{"compound": "RuAl (ruthenium monoaluminide)", "space_group": "Pm3̄m", "system": "vanadium diffusing by the vacancy mechanism, Al-site substitutional–vacancy pair, vacancy also on the Al site", "method": "PBEsol on r2SCAN geometries", "remark": "not checked against measurements; a lower, disordered structure isn't counted; the vacancy wasn't relaxed in its final electronic state; in the lowest pair an atom of Ru has filled the Al vacancy and left its own site empty", "impurity–vacancy binding energy (positive if attractive) [eV]": -0.04}